{"formula": "the reaction CH3C(O)CHC(CH2)O* → CH2C(O)CHC(CH2)O* + H* on Ru(10-11)", "xc": "optB88-vdW//rev-vdW-DF2", "remark": "the same calculation in rev-vdW-DF2 missed its lab check", "E_TS − E_IS, with the adsorbed reactant as initial state [eV]": 0.36}
{"formula": "bond-breaking step that turns adsorbed HCO into adsorbed CH plus oxygen adatom on Co/Si-terminated CoSi(100)", "xc": "r2SCAN+rVV10//rev-vdW-DF2", "remark": "the same calculation in rev-vdW-DF2 missed its lab check; the energy of spin polarization is rev-vdW-DF2's; the slab's lower magnetic state isn't used", "E_TS − E_IS, with the adsorbed reactant as initial state [eV]": 0.77}
{"formula": "bond-breaking step that turns adsorbed AlHCl₂ into adsorbed AlHCl plus chlorine adatom on Al/Ir-terminated IrAl(110)", "xc": "rev-vdW-DF2", "remark": "this method missed its lab check; a bond is so stretched that an adsorbate may be little more than its pieces", "E_TS − E_IS, with the adsorbed reactant as initial state [eV]": 0.34}
{"formula": "surface reaction SiCl(CH₃)₃_ads → SiCl(CH₃)₂_ads + CH₃_ads over Mo(110)", "xc": "optB88-vdW//rev-vdW-DF2", "remark": "the same calculation in rev-vdW-DF2 missed its lab check; the path may rise further; only an estimate, as no saddle converged; a reactant or product has no intact minimum; further bonds break past the saddle", "E_TS − E_IS, with the adsorbed reactant as initial state [eV]": 0.48, "saddle-point energy with respect to the gaseous reactant [eV]": -0.28}
{"formula": "the reaction CH3OH* → CH2OH* + H* on Rh(211)", "xc": "RPBE//rev-vdW-DF2", "E_TS − E_IS, with the adsorbed reactant as initial state [eV]": 0.68, "saddle-point energy with respect to the gaseous reactant [eV]": 0.48}
{"formula": "Br atom transfer from adsorbed SiBr₂CH₃ to the Si-terminated (112) surface of tetragonal MoSi₂, leaving SiBrCH₃*", "xc": "RPBE//rev-vdW-DF2", "E_TS − E_IS, with the adsorbed reactant as initial state [eV]": 0.54}
{"formula": "CH₃NCH₂* dissociation to CH₃N* + CH₂* on CoSi₂(111)-Si", "xc": "optB88-vdW//rev-vdW-DF2", "remark": "the same calculation in rev-vdW-DF2 missed its lab check", "E_TS − E_IS, with the adsorbed reactant as initial state [eV]": 1.02, "saddle-point energy with respect to the gaseous reactant [eV]": -0.45}
{"formula": "loss of one F atom from adsorbed SiHF₂ to the Ir(111) surface, leaving SiHF* and F*", "xc": "r2SCAN+rVV10//rev-vdW-DF2", "remark": "the same calculation in rev-vdW-DF2 missed its lab check", "E_TS − E_IS, with the adsorbed reactant as initial state [eV]": 1.25}
{"formula": "SiIOCH(CH₃)₂* → CH₃CH(CH₃)O* + SiI* on Si-terminated C54-TiSi₂(111)", "xc": "RPBE//rev-vdW-DF2", "E_TS − E_IS, with the adsorbed reactant as initial state [eV]": 1.04}
{"formula": "reaction Ti(cyclo[CCHCHCHCH])(Cp)* → Ti(Cp)* + cyclo[CCHCHCHCH]* on Si-terminated TiSi(210) (axes b < c < a)", "xc": "optB88-vdW//rev-vdW-DF2", "remark": "the same calculation in rev-vdW-DF2 missed its lab check", "E_TS − E_IS, with the adsorbed reactant as initial state [eV]": 0.37}